First-principles data

Cr2GaC MAX phase (P63/mmc), Zr substituting for Ga, 1 in 8; vdW-DF3-opt1; DOS within ~0.4 eV of EF: 0.851 states/eV per atom
Nb2O2F3 (C2/c, #15), (001) face, 8.1 Å thick layer; r2SCAN+rVV10; DOS within ~0.2 eV of EF: 0.412 states/eV per atom
ScAgSn (P-6m2, #187), (11-20) face, 4.7 Å thick layer; r2SCAN meta-GGA; work function φ: 4.3 eV
CaSc2O4 (I4_1/amd, #141); HSE06 hybrid DFT; theoretical maximum gap around the Fermi energy: 5.561 eV; theoretical highest occupied to lowest unoccupied eigenvalue gap: 5.561 eV
CaCoGa4 (Pmma, #51), neutral Ga(Ca) center, 24-site supercell; r2SCAN meta-GGA; DOS within ~0.4 eV of EF: 0.360 states/eV per atom
Zr6MnPb2 (P-62m, #189); optB88-vdW (remark: doubtful: it includes the strain energy of another functional's geometry); ΔEf: -0.2 eV/atom
MgLaNO (Pmc2_1, #26); r2SCAN meta-GGA; electron effective mass: 0.38 m_0
YHf2Ni9 (C2/m, #12), neutral V(Ni) center (site 2 of 3), supercell size: 36 atoms, reference: pure elements; r2SCAN meta-GGA; energy of formation: 1.0 eV